First-principles data

With r²SCAN+rVV10 with HSE06 band edges, we obtain for a CdCl2/WSTe van der Waals heterostructure (remark: this method failed a lab check: barrier for holes) a band offset VBM(bottom layer) − VBM(top layer) of 4.33 eV. Calculations on the Ge (111)/K2O (111) interface with r²SCAN+rVV10 yield a work of separation of 0.464 J m⁻², a minimum interfacial distance of 3.34 angstrom and a dipole potential step across the interface of 2.92 eV. With r²SCAN+rVV10 with HSE06 band edges, we obtain for the rhombohedral MoS2 (0001)/AgInSe2 (103) heterojunction a band offset VBM(film) − VBM(substrate) of 0.347 eV and a band offset CBM(film) − CBM(substrate) of 0.876 eV. Calculations on the Ta2B (001)/LaYO3 (100) interface with r²SCAN+rVV10 yield a minimum interfacial distance of 2.01 angstrom and a dipole potential step across the interface of 2.65 eV. Calculations on the AlTi4N3 (0001)/AuSn (10-11) interface, lattice match 3 with r²SCAN+rVV10 yield a work of separation of 3.38 J m⁻², a minimum interfacial distance of 2.60 angstrom and a contact potential difference Φ(film) − Φ(substrate) of 0.232 eV. Calculations on the CuAl2 (110)/YPt3 (111) interface with r²SCAN+rVV10 yield a work of separation of 3.69 J m⁻², a minimum interfacial distance of 2.46 angstrom and a contact potential difference Φ(film) − Φ(substrate) of 0.224 eV. With r2SCAN, we obtain for SrAu2 in P6/mmm a modulus of rigidity of 18 GPa and a tensile modulus of 49 GPa. With r2SCAN, we obtain for a RhSi/HfO2 gate stack (remark: a learned potential made the glass) a separated-electrode WF of 4.71 eV and a work of separation W_sep without relaxation of 1.39 J m⁻². Calculations on the Mg (10-11)/Cu (100) interface, lattice match 4 with r²SCAN+rVV10 yield a work of separation of 2.46 J m⁻², a minimum interfacial distance of 2.51 angstrom and a contact potential difference Φ(film) − Φ(substrate) of -0.802 eV. With r²SCAN+rVV10, we obtain for the Sb2S3 (100)/AgAlTe2 (101) interface a work of separation of 0.234 J m⁻², a minimum interfacial distance of 2.37 angstrom and a dipole potential step across the interface of -0.442 eV. Calculations on a PtTeSe/MoTeS van der Waals heterostructure with r²SCAN+rVV10 with HSE06 band edges (remark: this method failed a lab check: barrier for holes) yield a band offset VBM(bottom layer) − VBM(top layer) of -0.535 eV. Calculations on the NaHoS2 (10-14)/SnO2 (100) heterojunction with r²SCAN+rVV10 with HSE06 band edges (remark: 4f levels left out) yield a band offset VBM(film) − VBM(substrate) of 2.53 eV and a band offset CBM(film) − CBM(substrate) of 2.78 eV. With r²SCAN+rVV10 with HSE06 band edges, we obtain for P3121 Te(10-10) on Fm-3m NaF(100) a band offset VBM(film) − VBM(substrate) of 3.97 eV and a band offset CBM(film) − CBM(substrate) of -4.46 eV. Calculations on In (101)/FeP2 (001) with r²SCAN+rVV10 with HSE06 band edges (remark: this method failed a lab check: a barrier's change between two metals on one substrate) yield an Ec − EF at the interface of 0.777 eV and an EF − Ev at the interface of 0.838 eV. Calculations on the Ni3Se2 (11-20)/ZnGeAs2 (101) interface with r²SCAN+rVV10 (remark: this method failed a lab check: work of separation) yield a work of separation of 2.06 J m⁻². Calculations on the YNiSb (110)/SrTiO3 (110) heterojunction with r²SCAN+rVV10 with HSE06 band edges yield a band offset VBM(film) − VBM(substrate) of 3.15 eV and a band offset CBM(film) − CBM(substrate) of 0.213 eV.